Calculated properties

HfVPt2 (Imma) by OFR2 => volume per atom 16.2 Å³/atom
La₂CoCuC (P4/mmm) by HSE06 => wavenumber of the lowest-lying optical phonon at the Brillouin zone centre (negative if imaginary) 29.35 cm-1
Au₂ZnSnTe₄ (I4̄), on the lattice of Au2ZnGeTe4 by GGA-PBEsol => wavenumber of the lowest-lying optical phonon at the Brillouin zone centre (negative if imaginary) 15.63 cm-1
LaTi₂Ir₃ (P4/mmm) by vdW-DF (remark: doubtful) => mean density of states in a window of roughly ±0.2 eV centred on E_F 0.404 states/eV per atom
Sr₂HgO₂Cl₂ (C2/m), +0.5% biaxial strain in the (001) plane by GGA-PBEsol => total energy per atom referenced to zero strain 0.094 meV per atom, average in-plane stress (tensile positive) 0.141 GPa
ScYInGa (P4mm) by GGA-PBEsol => ρ(300 K) 35.9 μΩ-cm
LuAlSi (Cmcm) by HISS => mean density of states in a window of roughly ±0.2 eV centred on E_F 0.242 states/eV per atom
CsRbSbF₅ (Amm2) by GGA-PBEsol (remark: doubtful) => directionally averaged hole effective mass (harmonic mean) 7.780 m_e